Calculated properties

Q: What does transition-state theory on PBE0-D3(BJ) on r2SCAN+rVV10 geometries give for one CH4 molecule in SiO₂ in the amorphous state (remark: not checked against measurements; a learned potential made the glass; uncertain by an order of magnitude or more; a real film may be far more permeable)?
A: The log10 P (P in mol m⁻¹ s⁻¹ Pa⁻¹, dilute gas, 25 °C, median of 5 cells) is -42.1, the log10 P (P in mol m⁻¹ s⁻¹ Pa⁻¹, dilute gas, 200 °C, median of 5 cells) is -32.2, the log10 P (P in mol m⁻¹ s⁻¹ Pa⁻¹, dilute gas, 400 °C, median of 5 cells) is -27.1 and the log10 P (P in mol m⁻¹ s⁻¹ Pa⁻¹, dilute gas, 900 °C, median of 5 cells) is -21.8.

Task: estimate the transition-state theory on r2SCAN+rVV10 result for one CH4 molecule in Si₃₆N₂₂C₂₈H₅₄ model of a-SiCN:H at 39 at% H (remark: not checked against measurements; the glass is a bond-switching model; uncertain by an order of magnitude or more; a real film may be far more permeable; in some cells one of the path's saddles is unconfirmed, so the barrier may be too low).
Answer: log10 P (P in mol m⁻¹ s⁻¹ Pa⁻¹, dilute gas, 25 °C, median of 5 cells) -28.7, log10 P (P in mol m⁻¹ s⁻¹ Pa⁻¹, dilute gas, 200 °C, median of 5 cells) -23.7 and log10 P (P in mol m⁻¹ s⁻¹ Pa⁻¹, dilute gas, 400 °C, median of 5 cells) -21.2

Task: estimate the transition-state theory on r2SCAN on r2SCAN+rVV10 geometries result for one CO molecule in amorphous SiOCN with 11% H (modelled as Si40O40N18C10H14) (remark: not checked against measurements; the glass is a bond-switching model; for the intact gas, which may also react with the glass; uncertain by an order of magnitude or more; a real film may be far more permeable; in some cells the barrier is only a lower bound for its path).
Answer: log10 P (P in mol m⁻¹ s⁻¹ Pa⁻¹, dilute gas, 25 °C, median of 5 cells) -32.1, log10 P (P in mol m⁻¹ s⁻¹ Pa⁻¹, dilute gas, 200 °C, median of 5 cells) -25.8 and log10 P (P in mol m⁻¹ s⁻¹ Pa⁻¹, dilute gas, 400 °C, median of 5 cells) -22.6

Q: What does transition-state theory on r2SCAN+rVV10 give for one CO2 molecule in organosilicate glass (SiCOH) with CH3/Si = 1 (Si₂₂C₂₂O₃₃H₆₆ model) (at the bottleneck of one simulation cell, centered 0.97 Å from the nearest atom of the unperturbed glass, shortest guest–host contact O···H 2.51 Å) (remark: not checked against measurements; the glass is a bond-switching model; a lower path may be missing; uncertain by an order of magnitude or more; a real film may be far more permeable)?
A: The cell-specific log10 permeability (mol/(m s Pa), dilute gas, T = 25 °C) is -15.6, the cell-specific log10 permeability (mol/(m s Pa), dilute gas, T = 200 °C) is -15.4 and the cell-specific log10 permeability (mol/(m s Pa), dilute gas, T = 400 °C) is -15.2.

Q: What does transition-state theory on r2SCAN+rVV10 give for one H2O molecule in Ta₂O₅ in the amorphous state (bottleneck of one cell, ring = 5 Ta + 5 O, d(bottleneck center–nearest atom) = 1.7 Å in the unperturbed host, guest–host d_min = 1.77 Å for H···O) (remark: not checked against measurements; a learned potential made the glass; may hold only below about 10^-4 Pa; for the intact gas, which may also react with the glass; a lower path may be missing; uncertain by an order of magnitude or more; a real film may be far more permeable)?
A: The cell-specific log10 permeability (mol/(m s Pa), dilute gas, T = 25 °C) is -34.3.

Task: estimate the transition-state theory on r2SCAN on r2SCAN+rVV10 geometries result for one CH4 molecule in porous organosilicate glass (SiCOH) with two methyl groups to three Si (modelled as Si27C18O45H54) (remark: not checked against measurements; the glass is a bond-switching model; uncertain by an order of magnitude or more; a real film may be far more permeable; in some cells a lower path may be missing, or the top is approximate, as no saddle converged, or one of the path's saddles is unconfirmed, so the barrier may be too low, or the gas only turns or shifts at the saddle, or what the saddle joins is unconfirmed).
Answer: log10 P (P in mol m⁻¹ s⁻¹ Pa⁻¹, dilute gas, 25 °C, median of 5 cells) -13.9, log10 P (P in mol m⁻¹ s⁻¹ Pa⁻¹, dilute gas, 200 °C, median of 5 cells) -13.5 and log10 P (P in mol m⁻¹ s⁻¹ Pa⁻¹, dilute gas, 400 °C, median of 5 cells) -13.2

Q: What does transition-state theory on r2SCAN+rVV10 give for one Cl2 molecule in borophosphosilicate glass (BPSG) with 3 B and 2 P atoms per 14 Si atoms (Si₂₈B₆P₄O₇₅ cell) (at the limiting constriction of one cell, ringed by 6 Si, 1 B, 1 P and 8 O atoms, centre 1.83 Å from the nearest atom of the unperturbed matrix, nearest contact Cl–O at 2.69 Å) (remark: not checked against measurements; the glass is a bond-switching model; a lower path may be missing; uncertain by an order of magnitude or more; a real film may be far more permeable)?
A: The cell-specific log10 permeability (mol/(m s Pa), dilute gas, T = 200 °C) is -31.8, the cell-specific log10 permeability (mol/(m s Pa), dilute gas, T = 400 °C) is -27.1 and the cell-specific log10 permeability (mol/(m s Pa), dilute gas, T = 900 °C) is -22.2.

Task: estimate the transition-state theory on r2SCAN+rVV10 result for one CH4 molecule in Si₂₈B₂₄N₅₄C₈H₁₀ model of amorphous SiBCN with 8 at.% hydrogen (at one cell's bottleneck, in a ring of 3 Si, 4 B, 1 C and 6 N atoms, centred 1.37 Å from the nearest atom of the undisturbed glass, closest contact H to H 1.90 Å) (remark: not checked against measurements; the glass is a bond-switching model; may hold only below about 10^5 Pa; for the intact gas, which may also react with the glass; uncertain by an order of magnitude or more; a real film may be far more permeable).
Answer: cell-specific log10 permeability (mol/(m s Pa), dilute gas, T = 25 °C) -65.0

Task: estimate the transition-state theory on r2SCAN+rVV10 result for one NH3 molecule in Si₄O₅N₂ in the amorphous state (remark: not checked against measurements; a learned potential made the glass; uncertain by an order of magnitude or more; a real film may be far more permeable; in some cells a lower path may be missing, or one of the path's saddles is unconfirmed, so the barrier may be too low).
Answer: log10 P (P in mol m⁻¹ s⁻¹ Pa⁻¹, dilute gas, 200 °C, median of 5 cells) -27.0, log10 P (P in mol m⁻¹ s⁻¹ Pa⁻¹, dilute gas, 400 °C, median of 5 cells) -23.6 and log10 P (P in mol m⁻¹ s⁻¹ Pa⁻¹, dilute gas, 900 °C, median of 5 cells) -20.1

Task: estimate the transition-state theory on r2SCAN on r2SCAN+rVV10 geometries result for one CO2 molecule in Si₄₀C₄₄H₆₀ model of a-SiC:H at 42 at% H (remark: not checked against measurements; the glass is a bond-switching model; for the intact gas, which may also react with the glass; uncertain by an order of magnitude or more; a real film may be far more permeable; in some cells the barrier is only a lower bound for its path).
Answer: log10 P (P in mol m⁻¹ s⁻¹ Pa⁻¹, dilute gas, 25 °C, median of 5 cells) -52.0, log10 P (P in mol m⁻¹ s⁻¹ Pa⁻¹, dilute gas, 200 °C, median of 5 cells) -38.7 and log10 P (P in mol m⁻¹ s⁻¹ Pa⁻¹, dilute gas, 400 °C, median of 5 cells) -31.9

Task: estimate the transition-state theory on r2SCAN on r2SCAN+rVV10 geometries result for one He atom in amorphous SiO₂ containing one OH for every six silicon atoms (simulated as Si₃₆O₇₅H₆) (remark: not checked against measurements; the glass is a bond-switching model; uncertain by an order of magnitude or more; a real film may be far more permeable).
Answer: log10 P (P in mol m⁻¹ s⁻¹ Pa⁻¹, dilute gas, 25 °C, median of 5 cells) -18.1, log10 P (P in mol m⁻¹ s⁻¹ Pa⁻¹, dilute gas, 200 °C, median of 5 cells) -16.3 and log10 P (P in mol m⁻¹ s⁻¹ Pa⁻¹, dilute gas, 400 °C, median of 5 cells) -15.4

Q: What does transition-state theory on r2SCAN+rVV10 give for one HCl molecule in amorphous Si-O-C network in which 9% of the atoms are C and none are H (model stoichiometry Si₄₂C₁₀O₆₄) (single-cell bottleneck in a ring containing 10 silicon, 1 carbon and 9 oxygen atoms, center-to-nearest-atom distance 2.32 Å in the pristine glass, closest approach 1.65 Å between H and O) (remark: not checked against measurements; the glass is a bond-switching model; may hold only below about 10^4 Pa; for the intact gas, which may also react with the glass; the top is approximate, as no saddle converged; uncertain by an order of magnitude or more; a real film may be far more permeable)?
A: The cell-specific log10 permeability (mol/(m s Pa), dilute gas, T = 25 °C) is -27.5.